Computed values

r²SCAN run on tetragonal MgCoFe₂B (P4/mmm) finished: mass density = 5.707 g/cm3, average nearest-neighbor distance ⟨dNN⟩ = 2.113 Å, lattice parameter a = 3.932 Å, c-axis length = 3.872 Å, average Fe-site bond length (2 nearest neighbors) = 1.966 Å
r²SCAN run on cubic Mo₃Sb (Pm3̄n), +1% equibiaxial strain in (001) finished: mass density = 10.15 g/cm3, average nearest-neighbor distance ⟨dNN⟩ = 2.626 Å, minimum first-shell distance around Sb = 2.840 Å, longest Sb–X distance (X = first-shell neighbor) = 2.875 Å, strain component in the direction normal to (001) = -0.680 %
r²SCAN run on rhombohedral HgMg₄S₂Te₃ (R3m) finished: mass density = 4.216 g/cm3, average nearest-neighbor distance ⟨dNN⟩ = 2.599 Å, lattice parameter a = 4.357 Å, c-axis length = 53.52 Å, average Mg-site bond length (4 nearest neighbors) = 2.651 Å
GGA-PBEsol run on B1 TbTe, -2% equibiaxial strain in (110) finished: mass density = 8.390 g/cm3, average nearest-neighbor distance ⟨dNN⟩ = 3.012 Å, minimum first-shell distance around Te = 3.012 Å, longest Te–X distance (X = first-shell neighbor) = 3.069 Å
r²SCAN run on ZnHg3STe3 (R3m) finished: mass density = 7.164 g/cm3, average nearest-neighbor distance ⟨dNN⟩ = 2.669 Å, lattice parameter a = 4.457 Å, c-axis length = 43.74 Å, average Zn-site bond length (4 nearest neighbors) = 2.682 Å
r²SCAN run on Ru2NiAl (Fm-3m), -1% biaxial strain in the (001) plane finished: mass density = 9.453 g/cm3, average nearest-neighbor distance ⟨dNN⟩ = 2.542 Å, minimum first-shell distance around Ni = 2.542 Å, longest Ni–X distance (X = first-shell neighbor) = 2.542 Å, strain component in the direction normal to (001) = 1.358 %
r²SCAN run on rhombohedral Pt₃AuSn₈ (R3̄) finished: mass density = 10.02 g/cm3, average nearest-neighbor distance ⟨dNN⟩ = 2.696 Å, lattice parameter a = 9.337 Å, c-axis length = 11.41 Å, average Sn-site bond length (4 nearest neighbors) = 2.784 Å
r²SCAN+rVV10 run on monoclinic Sn₄Zn₄Te₃Se₅ (Cm) finished: mass density = 5.536 g/cm3, average nearest-neighbor distance ⟨dNN⟩ = 2.698 Å, lattice parameter a = 25.23 Å, b = 6.081 Å, c-axis length = 6.101 Å, angle between the a and c axes of the conventional cell = 104.0 deg